Calculations on N1 Re2 Zr4 (Fd-3m, no. 227) with r2SCAN yield a formation enthalpy of -0.73 eV atom⁻¹.

Calculations on TbCu4Al8 (I4/mmm) with r2SCAN yield a calculated density of 5.37 g/cm³, a formation energy ΔEcp relative to the most competing phases of -8 meV atom⁻¹ and a D(EF) of 0.25 per eV per atom.

Calculations on Al2 Fe1 Hf2 V1 (Amm2, no. 38) with r2SCAN yield a bulk modulus of 128 GPa.

With r²SCAN+U, we obtain for 8H hexagonal barium manganite a bulk modulus of 113 GPa.

With optB86b-vdW, we obtain for W7 Zr1 (P4/mmm, no. 123) a magnetic moment per atom of 0.00 μ_B/atom.

Calculations on a (110)-oriented Nb1 O4 Sr2 surface (I4/mmm, no. 139) with PBEsol yield a workfunction of 3.25 eV.

With r²SCAN+rVV10, we obtain for K2ThS3 (C2/m) a modulus of rigidity (G) of 22 GPa and a Young's modulus of 55 GPa.

Calculations on Cd2 In1 Na1 S4 (Pmn2₁, no. 31) (wavelength: 213, thickness: 1000, diameter: 30, bias: 2, gap: HSE06, bands: semilocal) with a photodiode's simulation (drift-diffusion, with HSE06's gap and AMSET on r²SCAN's bands) yield a photodiode quantum efficiency (QE) at 213 nm of 100 % and a saturation photocurrent per unit area of 1096.8 A/cm².

Calculations on B1 Cu2 In1 Se4 (I-42m, no. 121) with HSE06 yield a full-QHA orientation-averaged linear expansion coefficient αL at 300 K with the HSE06 hybrid functional of 10.5 ppm/K, a degree of cancellation of the positive part of the thermal expansion by negative-γ phonon modes at 300 K with the HSE06 hybrid functional of 6 %, a HSE06 minimum directional coefficient of thermal expansion α_min at 300 K of 6.7 ppm/K and a HSE06 maximum directional coefficient of thermal expansion at 300 K of 16.4 ppm/K.

Calculations on O14 P5 Sc1 (Pnma, no. 62) with Slack's formula on r²SCAN's elastic constants yield a lattice thermal conductivity at 300 K from the Slack model of 1.1 W/m-K.

Calculations on Ag1 Ru5 Sc6 (Immm, no. 71) with r2SCAN yield a calculated density of 7.30 g/cm³, a formation energy ΔEcp relative to the most competing phases of -3 meV atom⁻¹, an energy of cohesion of 5.44 eV atom⁻¹ and a D(EF) of 0.55 per eV per atom.

Calculations on β-gallium selenide with r²SCAN+rVV10 yield a formation enthalpy of -0.68 eV atom⁻¹. In the lab, GaSe (phase not stated) shows a formation enthalpy of -146.4 kJ/mol (298 K).

With r2SCAN, we obtain for Be1 Mg1 Te2 (I-42d, no. 122) a phononic thermal conductivity κph parallel to the crystallographic a axis at 300 K from the BTE at the r2SCAN level of 16.74 W/m-K, a phonon thermal conductivity along b at 300 K from r²SCAN Boltzmann transport calculations of 16.74 W/m-K, a κL,c(300 K) from DFT (r2SCAN) + phonon BTE of 14.62 W/m-K, a phonon mean free path at 50% cumulative lattice thermal conductivity at 300 K (BTE, r2SCAN) of 97.3 nm, an average lattice thermal conductivity κL at 300 K without isotope scattering (Boltzmann transport equation, r2SCAN) of 18.49 W/m-K and a proportion of heat-carrying phonon scattering due to four-phonon interactions in an r2SCAN BTE calculation at 300 K of 13.5 %.

With r2SCAN, we obtain for thiospinel Ni₂CoS₄ a largest atom-resolved magnetic moment of 1.89 μB, a net magnetization of 0.08 T and an unsigned degree of spin polarisation at EF of 52 %.

With r2SCAN, we obtain for HfTe2 (P-3m1) a width of the transparency window above the lowest plasmon of 0.40 eV, a spectral bandwidth of optical hyperbolicity of 0.10 eV, a CIELAB chroma of 26, a lightness in CIE L*a*b* colour space of 72, a colour coordinate a* of 3 and a b* color value (+ yellow, − blue) of 26.

With r²SCAN+rVV10, we obtain for Te1 Th2 Zn2 (R-3m, no. 166) a formation enthalpy of -0.74 eV atom⁻¹.